First-principles data

Calculations on TaNb4Ti2C7 (R-3m) with HSE06 yield a density of states within about 0.4 eV of the Fermi level of 0.252 states/eV per atom.

Calculations on a neutral Sc-on-Ag antisite (next to 6 Ag and 8 Sc) in Ag3 Sc2 (I4/mmm) (supercell of 25 atoms, under scandium-rich conditions) with HSE06 (remark: doubtful: it includes the strain energy of another functional's geometry) yield a formation energy of 0.69 eV.

Calculations on Hf4 Se10 Ta1 (P-3m1) with rVV10 yield a density of states within about 0.4 eV of the Fermi level of 0.225 states/eV per atom.

Calculations on Hf1 Mo1 Se8 Sn1 Zr1 (P-1) with r2SCAN-L yield a density of states within about 0.4 eV of the Fermi level of 0.447 states/eV per atom.

Calculations on an Y dopant on a Zr site in O8 P2 Sr1 Zr1 (P-1) (substituted fraction x = 1/4) with PBEsol yield a net spin moment of the cell of 0.994 μB and a largest spin moment on one atom of 0.124 μB.

Calculations on an O dopant on a Cl site (2-fold site) in Cl4 Mg1 Tl2 (C2/m) (8.33% O doping) with r2SCAN yield a net spin moment of the cell of 1 μB and a largest spin moment on one atom of 0.293 μB.

With PBEsol, we obtain for a neutral Pd vacancy (site 1 of 2) in Pd2SnTe3Se3 (Cm) (27-atom cell, from the pure elements) (remark: doubtful: the cell, or its vacuum, may be too small for this result) a formation energy of 1.56 eV.

Calculations on Sr substituting for Zr (8-fold site) in Zr3GeO8 (I-42m) (1 in 6) with PET-OMat-S (machine-learned potential) yield a substitution energy of 6.63 eV.

Calculations on Cl4 Hf1 I2 Tl2 (C2/m) with PET-OMat-S (machine-learned potential) yield an elastic Debye temperature of 87.69 K.

Calculations on Au1 Ga3 Rh1(110) (C2/m) (13.1 Å slab) with r2SCAN yield a mean distance to the nearest neighbour of 2.509 Å, a distance between the film's outermost nuclei of 11.39 Å and a shortest distance between two atoms of 2.459 Å.

Calculations on delta-NbNi3(001) (9.0 Å slab) with HSE06 yield a density of states within about 0.2 eV of the Fermi level of 0.413 states/eV per atom.

Calculations on Ge2 La1 Pt1 (P21/m) with r2SCAN yield a density of states within about 0.4 eV of the Fermi level of 0.368 states/eV per atom.